When the band of the bend of CH bonded to two C and Hf (the 2nd highest in wavenumber of 6 such; one mode per cell) at the reacting site after the step O-H* + HfCp(NMe2)3 → O-Hf(C5H5)(NMe2)2* + HNMe2 on hydroxylated (101) face of α-cristobalite SiO$_2$ with 4.9 OH nm⁻² present as single silanols (slab model with a cell area of 1.6 nm²) is calculated with r²SCAN+rVV10 (remark: such values missed their lab check in r2SCAN+rVV10; the product may have lower forms), the harmonic frequency is 1288 cm^-1 and the harmonic frequency with H replaced by D is 1009 cm^-1.

We ran DFT-r2SCAN on Se on Si's site next to interstitial O in diamond cubic Si (Fd-3m) (charge 0, Cs symmetry, local vibrational mode: the 2nd highest of 2, mostly of atoms other than the defect's O) and found that its harmonic vibrational frequency is 636 cm^-1, its vibrational wavenumber in the harmonic approximation using a cell with 64 sites and a single k point is 644 cm^-1 and its harmonic vibrational frequency with ¹⁸O substituted for ¹⁶O at the defect O atom is 633 cm^-1.

We ran RPBE at r²SCAN's lattice on Y on Al's site next to interstitial H in α-Al2O3 (R-3c) (charge +1, C1 symmetry, local vibrational mode: the 3rd highest of 3, a bend or wag of H across its bond to O) (remark: its lab check passed, but had no case like this; may lie within the host's longitudinal optical band) and found that its harmonic vibrational frequency is 908 cm^-1.

We ran HSE06 at r²SCAN's lattice on boron replacing silicon adjacent to carbon replacing silicon in β-Si$_3$N$_4$ (#176) (charge 0, C1 symmetry, local vibrational mode: the 2nd highest of 5) (remark: may lie within the host's longitudinal optical band) and found that its harmonic vibrational frequency is 1178 cm^-1.